Calculated properties

Calculations on a Cd substitutional on Ga in GaAs (energetically preferred configuration in each charge state) with HSE06 hybrid DFT yield a formation energy change ΔE_form at the VBM for defect charge -1 and a -1.5% hydrostatic change in cell volume of 66 meV, a formation energy change ΔE_form at the VBM for defect charge -1 and a +1.5% hydrostatic change in cell volume of -65 meV, an E_form(ε_biax = -2%) − E_form(ε_biax = 0), (001) plane, q = -1, EF = EV of 13 meV, an E_form(ε_biax = +2%) − E_form(ε_biax = 0), (001) plane, q = -1, EF = EV of -243 meV, a strain-induced shift in formation energy for charge state q = -1 with EF at the valence band maximum, uniaxial stress along [110], ε = -1% of -36 meV and a strain-induced shift in formation energy for charge state q = -1 with EF at the valence band maximum, uniaxial stress along [110], ε = +1% of -59 meV.

Calculations on a Sc substitutional on Sn in tetragonal rutile SnO2 (energetically preferred configuration in each charge state) with HSE06 hybrid DFT (remark: not checked against measurements) yield a formation energy change ΔE_form at the VBM for defect charge -1 and a -1.5% hydrostatic change in cell volume of 48 meV, a formation energy change ΔE_form at the VBM for defect charge -1 and a +1.5% hydrostatic change in cell volume of -48 meV, an E_form(ε_biax = -2%) − E_form(ε_biax = 0), (001) plane, q = -1, EF = EV of 94 meV, an E_form(ε_biax = +2%) − E_form(ε_biax = 0), (001) plane, q = -1, EF = EV of -82 meV, a strain-induced shift in formation energy for charge state q = -1 with EF at the valence band maximum, uniaxial stress along [100], ε = -1% of 11 meV and a strain-induced shift in formation energy for charge state q = -1 with EF at the valence band maximum, uniaxial stress along [100], ε = +1% of -8 meV.

With HSE06 hybrid DFT, we obtain for vanadium (V, which isn't a vacancy) on Si's site next to a vacancy of Si in 4H-SiC (P63mc) (in its lowest form at each charge) (remark: the spin is unsure; not checked against measurements) a formation energy change ΔE_form at the VBM for defect charge -2 and a -1.5% hydrostatic change in cell volume of 92 meV, a formation energy change ΔE_form at the VBM for defect charge -2 and a +1.5% hydrostatic change in cell volume of -106 meV, an E_form(ε_biax = -2%) − E_form(ε_biax = 0), (001) plane, q = -2, EF = EV of 148 meV, an E_form(ε_biax = +2%) − E_form(ε_biax = 0), (001) plane, q = -2, EF = EV of -671 meV, a formation energy at -1% strain under [100] uniaxial stress relative to the unstrained crystal, charge state -2, energetically most favourable orientation, Fermi level at the valence band maximum of -97 meV and a formation energy at +1% strain under [100] uniaxial stress relative to the unstrained crystal, charge state -2, energetically most favourable orientation, Fermi level at the valence band maximum of -184 meV.

Calculations on a Sn substitutional on Hf paired with a Nb substitutional on Hf in monoclinic HfO2 (energetically preferred configuration in each charge state) with HSE06 hybrid DFT (remark: the supercell may bias an open shell's anisotropy; not checked against measurements) yield a change in defect formation energy at -1.5% volumetric strain under hydrostatic deformation, charge state 0 of -23 meV, a change in defect formation energy at +1.5% volumetric strain under hydrostatic deformation, charge state 0 of 27 meV, a formation enthalpy change of the defect in charge state 0 with -2% equibiaxial strain in the (001) plane of -169 meV, a formation enthalpy change of the defect in charge state 0 with +2% equibiaxial strain in the (001) plane of 114 meV, a strain-induced shift in formation energy for charge state q = 0, uniaxial stress along [100], ε = -1% of -12 meV and a strain-induced shift in formation energy for charge state q = 0, uniaxial stress along [100], ε = +1% of 13 meV.

With HSE06 hybrid DFT, we obtain for a Si substitutional on Al paired with a Be substitutional on Al in AlN (energetically preferred configuration in each charge state) (remark: not checked against measurements) a change in defect formation energy at -1.5% volumetric strain under hydrostatic deformation, charge state 0 of -157 meV, a change in defect formation energy at +1.5% volumetric strain under hydrostatic deformation, charge state 0 of 149 meV, a formation enthalpy change of the defect in charge state 0 with -2% equibiaxial strain in the (001) plane of -337 meV, a formation enthalpy change of the defect in charge state 0 with +2% equibiaxial strain in the (001) plane of 283 meV, a formation enthalpy change of the defect in charge state 0 with uniaxial loading along [100] to -1% strain, preferred orientation of -64 meV and a formation enthalpy change of the defect in charge state 0 with uniaxial loading along [100] to +1% strain, preferred orientation of 48 meV.